{"formula": "germanium", "sg": "Fd3̄m, cubic", "case": "ordered alloy with beryllium at a site fraction x = 1/16 on the germanium sublattice, neutral Ge₁₅Be supercell, space group R3m", "xc": "r²SCAN", "remark": "good to about 1 Å³", "volume change per Be atom relative to the pure host [Å3]": -12.0}